First-principles data

MACE-MPA-0 (machine-learned potential) run on V2WCr3 (Cmmm), (1 0 0) face, film 4.1 angstroms in thickness finished: γ_surf = 2.7 J m-2
r²SCAN run on IrSn2 (Fm-3m), (3 1 1) face, film 3.8 angstroms in thickness finished: γ_surf = 1.1 J m-2
HSE12s run on TaAuAl (P4/nmm), (100) surface, 8.5 Å film (remark: doubtful: it includes the strain energy of another functional's geometry) finished: γ_surf = 2.0 J m-2
BEEF-vdW run on Cu2CdSiS2Se2 (Fmm2), (110) surface, 8.3 Å film (remark: doubtful: it includes the strain energy of another functional's geometry) finished: γ_surf = 0.6 J m-2
PBEsol run on LiYbCu2P2 (P-3m1), (10-10) face, film 10.2 angstroms in thickness finished: γ_surf = 1.7 J m-2
BEEF-vdW run on PbO2 (lead(IV) oxide) (Pnma), (0 0 1) face, film 8.5 angstroms in thickness (remark: doubtful: it includes the strain energy of another functional's geometry) finished: γ_surf = 0.8 J m-2
PET-OMAD-S+D3(BJ) (machine-learned potential) run on ordered In0.4Ga0.6As0.4Sb0.6 (Imm2), (1 0 0) face, film 6.5 angstroms in thickness finished: γ_surf = 0.8 J m-2
HSE06 run on Co2Ag3Cu (P3m1), (11-20) surface, 5.4 Å film (remark: doubtful: it includes the strain energy of another functional's geometry) finished: γ_surf = 1.0 J m-2
vdW-DF2 run on ZrPdSn (Pnma), (0 0 1) face, film 11.8 angstroms in thickness (remark: doubtful: it includes the strain energy of another functional's geometry) finished: γ_surf = 0.9 J m-2
HSE12s run on MgYAl (P-62m), (10-10) face, film 12.6 angstroms in thickness (remark: doubtful: it includes the strain energy of another functional's geometry) finished: γ_surf = 1.4 J m-2
LDA run on Ag2CuAl4 (Imm2), (110) surface, 11.3 Å film (remark: doubtful: it includes the strain energy of another functional's geometry) finished: γ_surf = 1.0 J m-2
HISS run on Hg2As3Br (C2/c), (1 0 0) face, film 8.0 angstroms in thickness (remark: doubtful: it includes the strain energy of another functional's geometry) finished: γ_surf = 0.3 J m-2
r²SCAN run on Fe3Pt4Ni2 (C2/m), (1 0 0) face, film 11.8 angstroms in thickness finished: γ_surf = 2.2 J m-2
r²SCAN run on Co4PtNi (Pmm2), (110) surface, 4.1 Å film finished: γ_surf = 2.0 J m-2
r2SCAN+D3(BJ) run on InBiO2 (P63/mmc), (10-10) surface, 5.8 Å film (remark: doubtful: it includes the strain energy of another functional's geometry) finished: γ_surf = 0.8 J m-2
r²SCAN run on RuAl6Si2 (P-62m), (10-10) face, film 5.8 angstroms in thickness finished: γ_surf = 0.9 J m-2
PET-MAD-S 1.6 (machine-learned potential) run on V4Pt (R-3m), (10-11) face, film 3.5 angstroms in thickness finished: γ_surf = 2.7 J m-2
r²SCAN run on Y3Sc2InN6 (C2/m), (1 0 0) face, film 15.0 angstroms in thickness finished: γ_surf = 2.6 J m-2
r²SCAN run on MnFe3Ni (I4mm), (1 1 0) face, film 7.9 angstroms in thickness (remark: doubtful) finished: γ_surf = 2.1 J m-2
TM run on RaCd2As2 (P-3m1), (11-20) face, film 4.5 angstroms in thickness (remark: doubtful: it includes the strain energy of another functional's geometry) finished: γ_surf = 0.6 J m-2
r²SCAN run on RhCo2 (P4/nmm), (1 0 0) face, film 3.9 angstroms in thickness (remark: doubtful: it includes the strain energy of another functional's geometry) finished: γ_surf = 2.4 J m-2
HISS run on Co2Sb3 (R-3c), (11-20) surface, 9.6 Å film (remark: doubtful: it includes the strain energy of another functional's geometry) finished: γ_surf = 1.3 J m-2
PBEsol run on SrPtGe3 (I4mm), (100) surface, 4.5 Å film finished: γ_surf = 0.9 J m-2
r²SCAN run on C14 Laves phase GdOs2, (10-10) face, film 4.6 angstroms in thickness finished: γ_surf = 2.1 J m-2
r²SCAN run on AuCu3In (Imma), (0 0 1) face, film 19.1 angstroms in thickness finished: γ_surf = 1.2 J m-2
r²SCAN run on CoTiO3 (cobalt(II) titanate) (R-3), (0001) face, film 9.2 angstroms in thickness (remark: doubtful: it includes the strain energy of another functional's geometry) finished: γ_surf = 1.2 J m-2
LDA run on CuSn2GaO4 (C2/m), (1 0 0) face, film 16.9 angstroms in thickness (remark: doubtful: it includes the strain energy of another functional's geometry) finished: γ_surf = 0.4 J m-2
r²SCAN run on MnPt3 (P6_3/mmc), (0001) face, film 6.8 angstroms in thickness finished: γ_surf = 1.6 J m-2
MACE-MPA-0 (machine-learned potential) run on BaCaC2O6 (P21/m), (010) surface, 7.8 Å film finished: γ_surf = 0.9 J m-2
HSE06 run on Bi2SSe2 (Pnma), (100) surface, 11.5 Å film finished: γ_surf = 0.1 J m-2
r2SCAN+rVV10 run on NbNi2 (I4/mmm), (0 0 1) face, film 11.7 angstroms in thickness (remark: doubtful: it includes the strain energy of another functional's geometry) finished: γ_surf = 2.9 J m-2
HSE06 run on CuInSn (F-43m), (1 1 0) face, film 13.4 angstroms in thickness (remark: doubtful: it includes the strain energy of another functional's geometry) finished: γ_surf = 0.6 J m-2